Simulation summary

compound, space group, case, theory, result
In4NP2Sb, P3m1, -, LDA, D(E) averaged from about 0.2 eV below to about 0.2 eV above E_F 0.137 states/eV per atom
PdPb3P4, I-42m, -, r²SCAN, D(E) averaged from about 0.2 eV below to about 0.2 eV above E_F 0.233 states/eV per atom
Nb3Ag, P4/nmm, -, HSE12, D(E) averaged from about 0.2 eV below to about 0.2 eV above E_F 0.613 states/eV per atom
ReSeTe, -, sheet, LDA, D(E) averaged from about 0.2 eV below to about 0.2 eV above E_F 0.647 states/eV per atom
NbMo4Co, F-43m, on the lattice of NbFe4Co, HSE06, D(E) averaged from about 0.2 eV below to about 0.2 eV above E_F 0.713 states/eV per atom
L12 NbCo3, Pm-3m, +1.6% uniaxial strain along [001], r²SCAN, D(E) averaged from about 0.2 eV below to about 0.2 eV above E_F 0.781 states/eV per atom; average electron speed at the Fermi level 2.908 10⁵ m/s; strain energy per atom 2.474 meV per atom; uniaxial tensile stress (negative in compression) 4.469 GPa
Co4Cu3, I4/mmm, on the lattice of Co4Pd3, r²SCAN, D(E) averaged from about 0.2 eV below to about 0.2 eV above E_F 0.641 states/eV per atom; spin polarization P close to the Fermi level -60.84 %; largest single-site spin moment (m_max) 1.888 μB
YRu2Cd3, P6/mmm, at 10 GPa, r²SCAN, D(E) averaged from about 0.2 eV below to about 0.2 eV above E_F 0.871 states/eV per atom
Fe2CrCSn, P4/mmm, -, LAK, D(E) averaged from about 0.2 eV below to about 0.2 eV above E_F 0.604 states/eV per atom; spin polarization P close to the Fermi level -9.50 %; largest single-site spin moment (m_max) 2.732 μB
Pd4NiAgSn2, Pmmm, -, HISS, D(E) averaged from about 0.2 eV below to about 0.2 eV above E_F 0.307 states/eV per atom
Sc3AlO, Pm-3m, +3% biaxial strain in the (111) plane, PBEsol, "D(E) averaged from about 0.2 eV below to about 0.2 eV above E_F 0.695 states/eV per atom; strain energy per atom 19.66 meV per atom; average in-plane normal stress (+ tensile, − compressive) 6.233 GPa"
Mg2Ni2Si3, C2/m, -1% uniaxial strain along [100], r²SCAN, D(E) averaged from about 0.2 eV below to about 0.2 eV above E_F 0.277 states/eV per atom; strain energy per atom 0.883 meV per atom; uniaxial tensile stress (negative in compression) -1.942 GPa